PET-OMat-S (machine-learned potential) run on intermetallic IrPtCoAl3(110) (P4mm), film thickness 8.1 Å finished: surface energy = 1.67 J m⁻²
PBE run on TiSiO4 (titanium orthosilicate) (Cmmm), (010) face, film thickness 9.5 Å finished: surface energy = 1.07 J m⁻²
PET-MAD-S 1.6 (machine-learned potential) run on In3Al2As5 (indium aluminum arsenide) (R3m), (11-20) face, film thickness 8.4 Å finished: surface energy = 0.62 J m⁻²
PBE run on In2GaAs3 (indium gallium arsenide) (P3m1), (11-20) face, film thickness 10.7 Å finished: surface energy = 0.45 J m⁻²
PBEsol run on LiCoAs (lithium cobalt arsenide) (P4/nmm), (001) face, film thickness 12.1 Å finished: surface energy = 0.44 J m⁻²
PET-OMAD-S (machine-learned potential) run on intermetallic PtAu(11-20) (P-6m2), film thickness 4.2 Å finished: surface energy = 1.73 J m⁻²
PET-OMAD-S (machine-learned potential) run on Ba2Si3Ge(010) (Imm2), film thickness 9.4 Å finished: surface energy = 0.69 J m⁻²
r²SCAN+D3(BJ) run on Au3Li (Pm-3m), (111) surface, 4.6 Å film (remark: doubtful: it includes the strain energy of another functional's geometry) finished: surface energy = 1.09 J m⁻²
RPBE run on intermetallic Ir2Al9(001) (P21/c), film thickness 8.7 Å (remark: doubtful: it includes the strain energy of another functional's geometry) finished: surface energy = 1.50 J m⁻²
PBEsol run on intermetallic PtAl4(110) (I4/m), film thickness 8.8 Å finished: surface energy = 0.77 J m⁻²
PBE run on Ti2N2O (Cmc21), (010) surface, 9.1 Å film finished: surface energy = 1.31 J m⁻²
PET-MAD-S 1.6 (machine-learned potential) run on In2Ga2PAs3(010) (Cm), film thickness 6.2 Å finished: surface energy = 0.64 J m⁻²
PBEsol run on B2 nickel monoaluminide(110) (Pm-3m), film thickness 4.0 Å finished: surface energy = 1.88 J m⁻²
MACE-MPA-0+D3(BJ) (machine-learned potential) run on IrCoSi2 (iridium cobalt silicide) (P21), (001) face, film thickness 9.2 Å finished: surface energy = 2.57 J m⁻²
optB88-vdW run on TiTaCAl(11-20) (R3m), film thickness 4.6 Å (remark: doubtful: it includes the strain energy of another functional's geometry) finished: surface energy = 2.58 J m⁻²
MACE-MPA-0 (machine-learned potential) run on V2CN (P4/mmm), (110) surface, 6.2 Å film finished: surface energy = 1.21 J m⁻²
r²SCAN+D3(BJ) run on monoclinic hafnium oxide(001) (P21/c), film thickness 5.2 Å finished: surface energy = 1.66 J m⁻²
PET-OMat-S (machine-learned potential) run on wurtzite CdTe (P63mc), (11-20) surface, 6.9 Å film finished: surface energy = 0.17 J m⁻²
r²SCAN+D4 run on rock-salt LaSb (Fm-3m), (001) surface, 13.1 Å film finished: surface energy = 0.62 J m⁻²
PET-OMat-S (machine-learned potential) run on monoclinic zirconia(010), film thickness 10.5 Å finished: surface energy = 2.19 J m⁻² [measured: ZrO2 (monoclinic, P21/c): mean surface energy = 2.9 J/m² (surface enthalpy, hydrated surface, averaged over facets, calorimetry on nanoparticles)]
PBE run on CdO (F-43m), (110) surface, 5.5 Å film finished: surface energy = 0.71 J m⁻² [measured: CdO (Fm-3m): mean surface energy = 0.5 J/m² (rough surface enthalpy from heat of dissolution of powder, heat of solution calorimetry)]
MEAM (force field) run on FeCo4 (C2/m), (100) surface, 7.1 Å film finished: surface energy = 2.14 J m⁻²
PBE run on rutile tin dioxide(110), film thickness 16.8 Å (remark: doubtful: it includes the strain energy of another functional's geometry) finished: surface energy = 0.99 J m⁻²
PBEsol run on GdYN2 (gadolinium yttrium nitride) (P4/mmm), (110) face, film thickness 9.8 Å finished: surface energy = 1.05 J m⁻²
r2SCAN run on InGaSb2 (indium gallium antimonide) (Cm), (010) face, film thickness 11.4 Å finished: surface energy = 0.32 J m⁻²
PBE+D3(BJ) run on Cd3Se2Te(10-10) (P63mc), film thickness 7.6 Å (remark: doubtful: it includes the strain energy of another functional's geometry) finished: surface energy = 0.35 J m⁻²
PET-OMat-S (machine-learned potential) run on MnSbS2Br (C2/m), (010) surface, 7.6 Å film finished: surface energy = 0.25 J m⁻²
PBE+D3(BJ) run on intermetallic Cu2Al3(010) (C2/m), film thickness 17.5 Å (remark: doubtful: it includes the strain energy of another functional's geometry) finished: surface energy = 1.66 J m⁻²
PBE run on fluorite-type CoSi2 (Fm-3m), (111) surface, 6.2 Å film (remark: doubtful: it includes the strain energy of another functional's geometry) finished: surface energy = 1.43 J m⁻²
MACE-MPA-0 (machine-learned potential) run on intermetallic LiMg2Sn(010) (Cm), film thickness 10.0 Å finished: surface energy = 0.58 J m⁻²
PBEsol run on intermetallic CoPtPdNi(110) (P4mm), film thickness 3.8 Å finished: surface energy = 2.30 J m⁻²
PET-OMat-S (machine-learned potential) run on intermetallic RhCo(10-11) (R-3m), film thickness 9.0 Å finished: surface energy = 2.10 J m⁻²